{"compound": "SiO₂ on biaxially strained Si₀.₅Ge₀.₅(001) (in-plane lattice constant of Si)", "system": "Si dangling bond (backed by two Si and one Ge, a centre of the Pb family) near the interface, 0.9 Å into the Si0.5Ge0.5 from interface 1, total charge +1, reaction: Si-H + H in a bond of the channel → bare Si + H2", "method": "HSE", "remark": "one path at one site in one model; this method missed its lab check", "initial state (IS) energy with the zero set at the noninteracting neutral dangling bond, gas-phase H₂ and Si₀.₅Ge₀.₅ valence-band-edge hole [eV]": -0.16, "energy of the transition state measured from the separated neutral dangling bond, H₂ gas molecule and hole at the top of the Si₀.₅Ge₀.₅ valence band [eV]": 1.18, "energy of the final state with respect to the bare neutral dangling bond, a free H₂ molecule and a hole at the Si₀.₅Ge₀.₅ valence band maximum [eV]": 0.43}